Within DFT (PBEsol), AgBC4N4 (P-43m) (uniaxial strain ε = -1% along [001]) is found to have a lowest q = 0 optical phonon frequency ν_opt (minus sign if imaginary) of 53.51 cm-1, a relative permittivity εr (electronic contribution, averaged over directions) of 2.634, a long-wavelength index of refraction (isotropic average) of 1.623 and a signed birefringence (nε − nω) of -0.007.

Within DFT (PBEsol), CsAlMo2O8 (P-3m1) (remark: without LO-TO splitting) is found to have a highest Γ-point phonon frequency of 998 cm-1.

TiBaF6 (R-3m) (uniaxial strain ε = +1.2% along [11-20]) was studied in r2SCAN meta-GGA, where its low-frequency dielectric constant equals 10.7.

Ca2Ge4AsP3 (Pm) was studied in r2SCAN+rVV10, where its atomic volume equals 20.9 Å³ per atom.